Zn5SeS4 (I-4)
functional: r²SCAN
shear modulus: 35 GPa
Young's modulus: 90 GPa

barium magnesium vanadium oxide BaMg2V2O8 (I41/acd)
functional: r2SCAN+U
shear modulus: 54 GPa
Young's modulus: 135 GPa

intermetallic Fe2Co13 (C2/m)
functional: r²SCAN
shear modulus: 81 GPa
Young's modulus: 216 GPa

argyrodite-type Ag7AsS6
functional: r²SCAN
shear modulus: 14 GPa
Young's modulus: 39 GPa

barium zinc arsenide Ba2ZnAs2 (Ibam)
functional: r²SCAN
shear modulus: 22 GPa
Young's modulus: 55 GPa

barium iridium oxide Ba2Ir3O10 (C2/m)
functional: r²SCAN
shear modulus: 65 GPa
Young's modulus: 166 GPa

ThGeO4 (I41/a)
functional: r²SCAN
shear modulus: 71 GPa
Young's modulus: 189 GPa

iron silicide Fe11Si5 (Pm-3m)
functional: r²SCAN
shear modulus: 106 GPa
Young's modulus: 276 GPa